| crystal | case | functional | remark | result |
|---|---|---|---|---|
| W(NtBu)2(NMe2)2 adsorbed on bare α-quartz SiO2(0001), closed by siloxane bridges | undissociated, 0.70 molecules/nm² | rev-vdW-DF2//r²SCAN+rVV10 | not checked against measurements | ΔE_ads (negative means binding) -0.64 eV |
| MoOCl4 on NH-precovered Mo(110) (10.7 NH/nm²) | supercell area of 1.12 nm² | RPBE//rev-vdW-DF2 | the same calculation in rev-vdW-DF2 missed its lab check on clean surfaces; the layer rearranges into a higher form than its reference, and a lower one may exist | binding energy to the surface (negative if bound) -1.15 eV |
| ethylene glycol adsorbed on hydroxylated α-Al2O3(0001), with 15.3 bridging OH per nm² | coverage 0.73 per nm², intact | rev-vdW-DF2//r²SCAN+rVV10 | not checked against measurements | ΔE_ads (negative means binding) -0.97 eV |
| SiMe4 adsorbed on hydroxylated monoclinic HfO2(-111), with 2.3 terminal OH and 2.3 bridging OH per nm² | undissociated, 0.76 molecules/nm² | RPBE-D3//r²SCAN+rVV10 | not checked against measurements | ΔE_ads (negative means binding) -0.57 eV |